rock-salt SrSe (Fm-3m, no. 225) by PET-MAD-S 1.6+D3(BJ) (machine-learned potential) -> B0 46 GPa [experiment: bulk modulus 43 GPa (NaCl type, mean cation polyhedral modulus, equals crystal's by symmetry)]
rhombohedral BiLiO3 (R32, no. 155) by SevenNet-l3i5 (machine-learned potential) -> B0 89 GPa
monoclinic In2PdNi (C2/m, no. 12) by PET-OMat-S (machine-learned potential) -> B0 102 GPa
tetragonal Na2KAsO4 (I-42m, no. 121), on the lattice of KAg2AsO4 by SevenNet-l3i5 (machine-learned potential) -> B0 34 GPa
TiMoCoPt (F-43m) by EAM (force field) (remark: not the ground state) -> B0 167 GPa
AuAlO2 (R-3m) by MACE-MPA-0 (machine-learned potential) -> B0 165 GPa
rhombohedral AlGaIn2S6 (R3, no. 146) by MACE-MPA-0 (machine-learned potential) -> B0 80 GPa
orthorhombic Al2GaP3 (Imm2, no. 44), on the lattice of GaAl2As3 by PET-OMat-S (machine-learned potential) -> B0 44 GPa